Calculated properties

Formula & Case & Functional & Remark & Net Ru growth per cycle (400 °C) [atoms/nm²] \\
\hline
Ru growth on Ru(0001) by thermal ALD with dicarbonyl(cyclopentadienyl)(methyl)ruthenium(II) followed by N$_2$O & doses: 10 Pa for 2 s then 100 Pa for 10 s, with 5 s purges & a mean-field microkinetic model on r2SCAN+rVV10//rev-vdW-DF2 (worse than guessing on published processes) & this model missed its lab check; the model has no sink for the precursor's carbon, so any that stays limits growth; self-limited growth & 3.2 \\